Calculated properties

MgPd5Hg2 (I4/mmm), (101) surface | r2SCAN meta-GGA | r²SCAN adsorption energy of H -0.62 eV | r²SCAN adsorption energy of O 0.80 eV | hydrogen adsorption energy minus oxygen adsorption energy with the r2SCAN meta-GGA functional -1.42 eV
Gd-Ni-Ga compound GdNi2Ga (Pna21), (110) surface, slab: large | r2SCAN meta-GGA | r²SCAN adsorption energy of H -0.938 eV | energy of adsorption of CO (r²SCAN meta-GGA) -2.54 eV | r2SCAN adsorption energy of H relative to that of CO 1.60 eV
hafnium germanide HfGe (Pnma), (210) surface | r2SCAN meta-GGA | r²SCAN adsorption energy of H -0.08 eV
nickel palladium germanide NiPdGe2 (P21/m) | r2SCAN meta-GGA | r²SCAN adsorption energy of H -0.20 eV
La-Ni-Rh compound LaNi2Rh3 (P6/mmm) | r2SCAN meta-GGA | r²SCAN adsorption energy of H -0.81 eV | energy of adsorption of CO (r²SCAN meta-GGA) -2.726 eV | r2SCAN adsorption energy of H relative to that of CO 1.91 eV
vanadium gallium carbide V4GaC3 (P63/mmc), (10-10) surface | r2SCAN meta-GGA | r²SCAN adsorption energy of H -0.41 eV
spinel LiTi2O4 (Fd-3m), (100) surface | r2SCAN meta-GGA | r²SCAN adsorption energy of H -0.148 eV
Co-Pt compound Co2Pt3 (I4/mmm), (105) surface | r2SCAN meta-GGA | r²SCAN adsorption energy of H -0.55 eV | r²SCAN adsorption energy of S -1.659 eV | hydrogen adsorption energy minus sulfur adsorption energy with the r2SCAN meta-GGA functional 1.11 eV
strontium palladium silicide SrPd4Si2 (P42/mnm) | r2SCAN meta-GGA (remark: −0.42 eV on another face) | r²SCAN adsorption energy of H -0.62 eV
Ni-Ga compound Ni2Ga3 (P-3m1) | r2SCAN meta-GGA | r²SCAN adsorption energy of H -0.22 eV | r²SCAN adsorption energy of N 0.81 eV | hydrogen adsorption energy minus nitrogen adsorption energy with the r2SCAN meta-GGA functional -1.03 eV
copper iron titanium selenide Cu6FeTiSe8 (P-42m), (112) surface | r2SCAN meta-GGA | r²SCAN adsorption energy of H -0.342 eV
ErTiGe (P4/nmm), (001) surface | r2SCAN meta-GGA | r²SCAN adsorption energy of H -0.41 eV | energy of adsorption of OH (r²SCAN meta-GGA) -1.94 eV | r2SCAN adsorption energy of H relative to that of OH 1.53 eV
hexagonal gadolinium disilicide(10-11) surface | r2SCAN meta-GGA | r²SCAN adsorption energy of H 0.02 eV
Ca2RhZn6 (R-3m), (0001) surface, slab: large | r2SCAN meta-GGA | r²SCAN adsorption energy of H -0.47 eV
titanium oxide Ti13O22 (Cmce), (101) surface | r2SCAN meta-GGA | r²SCAN adsorption energy of H -0.12 eV
Zr2NiGe (P21/m), (012) surface, slab: large | r2SCAN meta-GGA | r²SCAN adsorption energy of H -1.03 eV
titanium niobium germanide Ti2NbGe2 (P4/mbm), (201) surface, slab: large | r2SCAN meta-GGA | r²SCAN adsorption energy of H -1.29 eV
nickel gallium silicide Ni4Ga3Si (R3) | r2SCAN meta-GGA (remark: −0.12 eV on another face) | r²SCAN adsorption energy of H -0.56 eV
niobium arsenide (I41md) | r2SCAN meta-GGA | r²SCAN adsorption energy of H -1.08 eV | r²SCAN adsorption energy of N -1.51 eV | hydrogen adsorption energy minus nitrogen adsorption energy with the r2SCAN meta-GGA functional 0.431 eV
Ta-Ru compound Ta2Ru3 (I4/mmm), (001) surface | r2SCAN meta-GGA | r²SCAN adsorption energy of H -0.549 eV
Fe3Co4 (I4/mmm), (110) surface | r2SCAN meta-GGA | r²SCAN adsorption energy of H -0.68 eV | energy of adsorption of CH3 (r²SCAN meta-GGA) 0.23 eV | r2SCAN adsorption energy of H relative to that of CH3 -0.91 eV
zirconium niobium carbide Zr4NbC5 (C2/m), slab: large | r2SCAN meta-GGA | r²SCAN adsorption energy of H -0.45 eV
AgTe3 (Im-3m), (100) surface | r2SCAN meta-GGA | r²SCAN adsorption energy of H 0.72 eV
copper nickel oxide Cu2NiO3 (Pmmn), (001) surface | r2SCAN meta-GGA | r²SCAN adsorption energy of H -0.22 eV | r²SCAN adsorption energy of S 1.13 eV | hydrogen adsorption energy minus sulfur adsorption energy with the r2SCAN meta-GGA functional -1.35 eV